First-principles data

formula  system  functional  remark  log10(R_Ru(0001)/R_HfO2) for uptake at 150 °C  log10(R_Ru(0001)/R_HfO2) for uptake at 250 °C  log10(R_Ru(0001)/R_HfO2) for uptake at 350 °C
bare Ru(0001) versus amorphous HfO2 with 6.7 OH per nm²  initial uptake of dichlorobis(cyclopentadienyl)hafnium with no inhibitor, precursor at 10 Pa  transition-state theory on rev-vdW-DF2//r2SCAN+rVV10 (no better than guessing on published processes)  this method missed its lab check on sticking probabilities; first steps on ideal surfaces, not a film's selectivity; one patch of a glass that a learned potential made; this approach missed its lab check on selectivity; uptake on Ru(0001) may be too high  0.8  1.3  1.7